Calculated properties

P on Si's site at the C core of the Lomer edge dislocation in SiC (F-43m) (Burgers vector 1/2⟨110⟩, line along ⟨110⟩, glide plane (001), core structure: 5/7 ring, one defect per 12.3 Å of line) was studied in r2SCAN (remark: the crystal between the cell's cores is strongly sheared), where its d_min(P–X) in bulk, X = any neighboring atom, charge state +1 equals 1.82 Å and its Löwdin partial charge of P in the bulk for the +1 charge state equals 1.29 e.